Calculated properties

* ordered In0.2Sc0.2Ga0.2Al0.4N in Cm: PET-OMAD-S (machine-learned potential) aggregate shear-wave velocity VS 3.800 km/s, Debye temperature from elastic constants 549.2 K
* CsB3S5 in P1: DFT-PBEsol aggregate shear-wave velocity VS 1.933 km/s, Debye temperature from elastic constants 226.0 K
* ordered La3As0.5P1.5 in Cm: MACE-MPA-0 (machine-learned potential) aggregate shear-wave velocity VS 1.728 km/s, Debye temperature from elastic constants 180.5 K
* YInP2O8 in I-4m2: PET-OMAD-S (machine-learned potential) aggregate shear-wave velocity VS 3.673 km/s, Debye temperature from elastic constants 541.0 K
* In4SnPb3 in C222: MACE-MPA-0 (machine-learned potential) aggregate shear-wave velocity VS 0.836 km/s, Debye temperature from elastic constants 91.75 K
* Ba2Se2S in Cmc21: DFT-PBEsol aggregate shear-wave velocity VS 1.886 km/s, Debye temperature from elastic constants 201.1 K
* ordered NaAlSe0.5S1.5 in P1: PET-OMat-S (machine-learned potential) aggregate shear-wave velocity VS 2.139 km/s, Debye temperature from elastic constants 243.7 K
* CaLaAgSeTe2 in Cmcm: DFT-PBEsol aggregate shear-wave velocity VS 1.833 km/s, Debye temperature from elastic constants 200.7 K
* IrAuIn2 in Pmmm: DFT-PBEsol aggregate shear-wave velocity VS 1.093 km/s, Debye temperature from elastic constants 141.5 K
* Au2CrInO4 in C2/m: DFT-PBEsol (remark: not the ground state) aggregate shear-wave velocity VS 2.104 km/s, Debye temperature from elastic constants 299.7 K
* Al3GaSiO8 in Cm: DFT-PBEsol aggregate shear-wave velocity VS 5.000 km/s, Debye temperature from elastic constants 772.7 K
* CaRuNiO6 in P312: DFT-PBEsol aggregate shear-wave velocity VS 2.990 km/s, Debye temperature from elastic constants 438.6 K
* ordered Hf1.5Ti1.5Fe2Ni in I4/mmm: PET-OMat-S (machine-learned potential) aggregate shear-wave velocity VS 2.030 km/s, Debye temperature from elastic constants 280.4 K
* Co9Cu2Pd in Immm: MACE-MPA-0 (machine-learned potential) aggregate shear-wave velocity VS 3.098 km/s, Debye temperature from elastic constants 455.1 K
* CaMgTi2O6 in R3: PET-OMAD-S (machine-learned potential) aggregate shear-wave velocity VS 4.517 km/s, Debye temperature from elastic constants 674.2 K
* ZnInGaTe4 in I-4: DFT-PBEsol aggregate shear-wave velocity VS 1.793 km/s, Debye temperature from elastic constants 188.8 K